At the r²SCAN+rVV10 level, AgS in #58 shows a net magnetization of 0.00 μB/atom.
According to r2SCAN meta-GGA, Al$_{2}$(CN$_{2}$)$_{3}$ in #44 has a net magnetization of 0.00 μB/atom.
At the r²SCANh level, BiCu24As7S32 in Cm shows a net magnetization of 0.00 μB/atom.
According to HSE06 hybrid DFT, Ga$_{4}$(P$_{2}$O$_{7}$)$_{3}$ in #18 has a net magnetization of 0.00 μB/atom.
According to r²SCAN+rVV10, Na$_{10}$H(CH$_{3}$)(CN$_{2}$)$_{4}$ in #2 has a net magnetization of 0.00 μB/atom.
At the r2SCAN meta-GGA level, Pd$_{8}$Zn$_{3}$Al$_{4}$Ge in #221 shows a net magnetization of 0.00 μB/atom.
At the r2SCAN meta-GGA level, Ti5Au4 in P4/nmm shows a net magnetization of 0.00 μB/atom.
At the r2SCAN meta-GGA level, Hf$_{3}$Os$_{2}$Tl in #123 shows a net magnetization of 0.00 μB/atom.